Ir$_3$Mn$_4$Ni (I4/mmm) | MACE-MPA-0 (machine-learned potential) | atomic volume 13.7 Å3/atom
ordered Al$_{0.5}$In$_{0.5}$SiTe$_3$ (P312) | HSE06+D3 | theoretical E$_g$ (direct) 1.352 eV | Hill shear modulus 14.21 GPa | Hill-averaged Young's modulus 35.29 GPa | C11 89.63 GPa | C12 26.69 GPa | C13 4.37 GPa
AlMo$_4$Ti (C2/m) | PET-OMat-S (machine-learned potential) | atomic volume 15.7 Å3/atom
KLaO$_6$Zr$_2$ (P4/mmm) | MACE-MPA-0 (machine-learned potential) | Hill shear modulus 79.35 GPa | Hill-averaged Young's modulus 205.0 GPa | C11 291.8 GPa | C12 82.64 GPa | C13 99.58 GPa | C33 334.2 GPa
tetragonal Al6PtCoRu4 (P4/mmm, #123), +1% biaxial strain in the (001) plane | GGA-PBEsol | atomic volume 13.2 Å3/atom
Ta4CrW3N4 (I4mm), +3% biaxial strain in the (001) plane | HISS | atomic volume 12.4 Å3/atom
Al$_3$Cr (I4/mmm), -1% uniaxial strain parallel to [001] | GGA-PBEsol (remark: not the ground state) | unit-cell parameter a 3.800 angstrom | c lattice constant 15.79 angstrom | density 3.872 g cm⁻³ | mean nearest-neighbor separation 2.687 angstrom | minimum distance from Cr to its nearest neighbors 2.687 angstrom | largest Cr–ligand distance in the first coordination shell 2.757 angstrom
CsIn3 (I-4m2), -1.5% uniaxial strain along [001] | r²SCAN-L (remark: doubtful: the gap is so narrow that the bands may be crossed or inverted) | theoretical energy gap 0.10 eV